DFT results

Compound & Space group & Functional & Average volume per atom [Å3/atom] \\
\hline
Ce$_3$TiO$_8$ & C2/m & DFT (r2SCAN) & 12.4 \\